Simulation summary

* dimerized Ge(100)-(2×1), θ(H) = 1 ML, one H on every dimer atom, reaction Ge-H* + WF6 → Ge-WF5* + HF (ligand exchange on a hydrogen-ended surface), 1.28 nm² supercell: HSE06-D3(BJ)//r2SCAN+rVV10 with a ωB97M-V cluster correction (remark: not checked against measurements) adsorption energy before reaction (negative if bound) -0.39 eV, reaction energy (from the separated reactants to the separated products) 0.63 eV, reaction energy (from the separated reactants to the adsorbed products, before desorption) 0.45 eV, desorption energy of the gaseous product 0.18 eV
* one I atom filling a single Ti vacancy 4.7 Å beneath the Si-terminated (111) facet of TiSi2 (C54), indexed with a < b < c: RPBE on rescaled rev-vdW-DF2 geometries (remark: the same calculation in rev-vdW-DF2 missed its lab check on pure metals; the clean surface is partly reconstructed) substitution energy (I taken from gaseous HI minus ½ H2, Ti returned to solid Ti) 7.02 eV
* amorphous In-Ga-Zn oxide (In:Ga:Zn = 1:4:1), Ga atom (neighbours O at 1.78, 1.82 and 1.83 Å; nearest metal Ga at 3.18 Å; 2.06 Å from the defect) at an O vacancy (charge +1; the missing O was bonded to 3 Ga; nearest metals Ga at 1.7 Å, Ga at 2.1 Å, Ga at 2.4 Å, Ga at 3.4 Å and In at 3.6 Å): LAK on r2SCAN geometries (remark: a learned potential made the glass; this form is never the stable one in HSE06) net s spin on the atom (in its PAW sphere) 0.043 electrons, net p spin on the atom (in its PAW sphere) 0.055 electrons, net d spin on the atom (in its PAW sphere) 0.008 electrons
* amorphous In-Ga oxide (In:Ga = 1:1), In atom (bonded to 5 O; 2.07 Å from the defect) at an O vacancy (charge +2; the missing O was bonded to 1 In and 2 Ga; nearest metals Ga at 1.7 Å, Ga at 1.8 Å, In at 2.1 Å, Ga at 3.0 Å and Ga at 3.2 Å): r2SCAN meta-GGA (remark: not checked against measurements; a learned potential made the glass; without the cell's charged background, about 0.2 eV higher per unit of positive charge; with the core hole its sign may differ) initial-state In 1s binding-energy shift (relative to its element's mean in the defect-free film) -0.12 eV, initial-state In 1s binding-energy shift (relative to the same atom without the defect) 0.07 eV
* layer of adsorbed SiH on silicon-terminated TaSi2 (10-12), supercell area of 1.53 nm²: RPBE//rev-vdW-DF2 (remark: not checked against measurements; the surface itself rearranges; at best metastable in rev-vdW-DF2) mean formation energy per adsorbate (13.8 per nm², against SiH4(g) and H2(g)) 0.18 eV, mean formation energy per adsorbate (14.4 per nm², against SiH4(g) and H2(g)) 0.25 eV
* a free-standing (100) film of 6 cation layers cut from antipolar orthorhombic (Pbca) HfO2, indexed on a 10.0 × 5.2 × 5.0 Å cell, with 1 NH3 taken up on each face per 26 Å² cell: one-shot HSE06 on r2SCAN+rVV10 orbitals and geometries (remark: not checked against measurements; sensitive to the arrangement of H; the k-mesh can miss a band edge) ionisation energy (mean of both faces) 6.17 eV, electron affinity (mean of both faces) 0.68 eV, computed band gap (counting any surface states) 5.5 eV
* beta-Si3N4 in P63/m, B on Si's site next to C on N's site, charge +2, C1 symmetry, local vibrational mode: the 3rd highest of 3: r2SCAN meta-GGA (remark: may lie within the host's longitudinal optical band) isotope shift of the harmonic wavenumber (¹⁰B in place of ¹¹B at the defect's B) 14.9 cm-1
* conversion of adsorbed Ni(tmeda)Cl2 and adsorbed Al(CH3)3 to adsorbed Ni(tmeda)Cl and adsorbed Al(CH3)3Cl on the Al/Ni termination of NiAl(110), tmeda: tetramethylethylenediamine: optB88-vdW//rev-vdW-DF2 (remark: the same calculation in rev-vdW-DF2 missed its lab check; close to its periodic image, so may depend on the cell's size; the path may rise further; only an estimate, as no saddle converged; further bonds break past the saddle) activation barrier from the separately adsorbed reactants 0.27 eV